With mBEEF, we obtain for the (110) face of MgZr2Pt in P4mm (d_slab = 11.7 Å) a workfunction of 3.91 eV.
With HSE06, we obtain for the (010) face of Ni8ZnSi2 in Immm (d_slab = 9.3 Å) a workfunction of 4.81 eV.
Calculations on the (100) face of ZnIn2GeN4 in I-42m (d_slab = 9.5 Å) with r²SCAN yield a workfunction of 5.76 eV.
Calculations on the (0001) face of Ir2Rh in P-3m1 (d_slab = 13.2 Å) with LDA yield a workfunction of 5.86 eV.
With HSE06, we obtain for the (11-20) surface of Ta2TiSiC4 in P3m1 (6.5 Å film) a workfunction of 3.79 eV.
Calculations on the (110) face of Ru4CuAl5 in P4/m (d_slab = 9.3 Å) with HSE06 yield a workfunction of 4.38 eV.
With PBEsol, we obtain for the point defect Al_Ge (4-fold site) in a sheet of Ge2Te3 (dopant: Al, 25%) a workfunction of 4.95 eV.
With HSE06, we obtain for the (110) surface of CaYPt2 in Fm-3m (9.7 Å film) a workfunction of 3.08 eV.
Calculations on the (100) face of Hf2NiSi2 in P4/mbm (d_slab = 12.3 Å) with PBEsol yield a workfunction of 3.78 eV.
Calculations on the (010) face of VMo4 in C2/m (d_slab = 4.4 Å) with rev-vdW-DF2 yield a workfunction of 4.84 eV.
With HISS+SOC, we obtain for the (100) face of TaNb3Mo in P-1 (d_slab = 10.3 Å) a workfunction of 3.83 eV.
Calculations on the (101) face of HfNb2N in P4/nmm (d_slab = 9.3 Å) with optB88-vdW yield a workfunction of 4.12 eV.
With PBEsol, we obtain for the (110) face of Nb5Te4 in I4/m (d_slab = 7.3 Å) a workfunction of 3.79 eV.
With optPBE-vdW, we obtain for the (001) face of ScPtAl in Pnma (d_slab = 15.0 Å) a workfunction of 3.78 eV.
With SG4, we obtain for a (110) film of Hf2Pt2GaBi (about 9 Å thick, with P for the outermost Bi) a workfunction of 4.05 eV.
With HLE17, we obtain for a (0001)-oriented film of Pt2Au (roughly 14 Å in thickness, a {111} face of the cubic parent, outermost platinum substituted with iridium) a workfunction of 6.71 eV.